Within DFT (r2SCAN), tetragonal PuHF (space group P4/nmm) is found to have a site-resolved magnetic moment (Pu) of 4.70 μB and a site-resolved magnetic moment (H) of 0.04 μB.

cubic Cs$_{2}$RbVBr$_{6}$ (space group Fm$\bar{3}$m) was studied in r2SCAN+U+rVV10, where its site-resolved magnetic moment (V) equals 1.83 μB.

Within DFT (r2SCAN), tetragonal CeZnAsO (space group P4/nmm) is found to have a site-resolved magnetic moment (Ce) of 0.92 μB.

Within DFT (r2SCAN), monoclinic YbIrF$_{7}$ (space group P2$_{1}$) is found to have a site-resolved magnetic moment (Yb) of 0.90 μB and a site-resolved magnetic moment (Ir) of 0.53 μB.

Within DFT (r2SCAN), tetragonal BaCa$_{2}$Al (space group P4mm) is found to have a site-resolved magnetic moment (Ba) of 0.03 μB and a site-resolved magnetic moment (Al) of -0.03 μB.

KNa2UF6 (space group R3) was studied in r2SCAN+U, where its site-resolved magnetic moment (U) equals 2.46 μB.

hexagonal CePtIn (space group P$\bar{6}$2m) was studied in DFT (r2SCAN), where its site-resolved magnetic moment (Ce) equals 0.90 μB.

Within DFT (r2SCAN), orthorhombic SrLaSn$_{2}$ (space group Pmc2$_{1}$) is found to have a site-resolved magnetic moment (Sr) of 0.04 μB and a site-resolved magnetic moment (La) of 0.12 μB.